DFT results

[RPBE] manganese at the Σ11 [1-10](332) symmetrical tilt grain boundary in body-centered cubic molybdenum, 1.07 solute atoms per nm² (remark: the same calculation in r2SCAN missed its lab check): segregation energy from its most stable site in bulk Mo (negative if bound) (most stable site) = -0.64 eV